{"compound": "Ti2AlCu", "space_group": "P4mm", "method": "PET-OMat-S (machine-learned potential)", "lowest optical-branch frequency at the BZ center (negative for an imaginary mode) [cm⁻¹]": 152.1}
{"compound": "CuPt-ordered AlGaAs2", "system": "under uniaxial strain of -0.75% in the [0001] direction", "method": "r2SCAN", "lowest optical-branch frequency at the BZ center (negative for an imaginary mode) [cm⁻¹]": 66.23}